Calculated properties

- WSi2, [1-11] step on the (110) surface, C11b structure, unreconstructed, one layer high, from the vicinal (4 3 -1) surface with terraces 13.7 Å wide, second lowest-energy edge termination in PBEsol at midway chemical potentials, whose least coordinated atom is Si with 5 neighbours, with 1 more Si atom per period than the crystal and its terraces would have, mean over the Si atoms with 8 neighbours within 3.13 Å: DFT (PBEsol) outward displacement from the bulk site (normal to the vicinal surface) 0.01 Å, mean change in its bond lengths from the bulk 0.1 %
- LiTaO3 (R3c), (01-12) surface plane, LiNbO3-type structure, 18.7 Å slab, relaxed in the 1×1 cell, cut between atomic planes 1.03 Å apart, with Li outermost on one side and O on the other, on the side cut with O outermost, for the outermost O atom: r2SCAN meta-GGA (remark: may depend on the slab's thickness) outward displacement from the bulk site 0.22 Å, lateral displacement from the bulk site 0.19 Å, Bader charge -1.20 e, shortest O-Ta distance 1.921 Å
- W (Im-3m), step edge parallel to [01-1] (vicinal tilt toward (111)) between (211) terraces, unreconstructed, one layer high, from the vicinal (322) surface with terraces 9.1 Å wide, mean over the W atoms with 8 neighbours within 3.28 Å: DFT (PBEsol) outward displacement from the bulk site (normal to the vicinal surface) -0.17 Å, mean change in its bond lengths from the bulk -3.0 %, centre of its occupied d states (relative to the Fermi level) -2.27 eV
- Ga2O3 (C2/m), (0 1 0) surface plane, β-gallia-type structure, axes b < c < a, β = 104°, 13.7 Å slab, relaxed in the 1×1 cell, a cut that shares one atomic plane's atoms between the two sides, with Ga and O outermost on both sides, for the Ga atom 0.60 Å below the outermost atom: r2SCAN meta-GGA (remark: a lower structure may be missing; may depend on the slab's thickness; the clean faces are a reconstruction, which may need heat to form) outward displacement from the bulk site -0.44 Å, lateral displacement from the bulk site 1.39 Å, Bader charge 1.92 e, shortest Ga-O distance 1.82 Å